Nb₃U (Fm3̄m) was studied in DFT-r2SCAN, where its maximum on-site magnetic moment equals 1.20 Bohr magnetons, its net magnetization equals 0.00 T, its magnitude of the spin polarization at the Fermi level equals 0.00 % and its energetic preference for ferromagnetism over the lowest-lying alternative ordering equals -35 meV per magnetic atom.